We ran PBEsol on the platinum digermanide(311) surface in Fm3̄m (9.0 Å thick film) and found that its electron work function is 4.8 eV.
We ran r2SCAN+rVV10 on a two-dimensional (2D) nanosheet of ScTl₅S₄ in C2/m (1 monolayer) and found that its cleavage energy is 0.5 J/m2.
We ran r2SCAN+rVV10 on the carborundum(010) surface in Amm2 (9.4 Å thick film) and found that its surface energy γ is 2.8 J/m2. When SiC (phase not stated) is measured, the mean surface energy is 2.8 J/m² (ceramic).
We ran SevenNet-l3i5 (machine-learned potential) on the IrInO₄(001) surface in P2/c (5.3 Å thick film) and found that its surface energy γ is 1.0 J/m2.